Computed values

| Formula | Functional | Remark | Rh-C separation at the saddle point for the dissociating bond [Å] | TS imaginary mode frequency with a frozen slab (absolute value) [cm-1] | q_Bader(ads) at the TS [e] | ZPE correction to E_a,fwd [eV] |
|---|---|---|---|---|---|---|
| reaction Rh(cyclo[CH2CH2CHCHCH2CHCHCH])(EtCp)* → Rh(EtCp)* + cyclo[CH2CH2CHCHCH2CHCHCH]* on Rh(100) | rev-vdW-DF2 | close to its periodic image, so may depend on the cell's size; the barrier may be far too high, as the path may not begin at the reactant's lowest pose; the path may not begin at the reactant's pose; DFT didn't follow the whole path; the saddle is mainly another motion than the bond's breaking | 2.53 | 12 | -0.40 | 0.03 |